Computed values

With DFT-PBEsol, we obtain for a sheet of MnPS3 (remark: not the ground state) an ionization potential of 5.33 eV.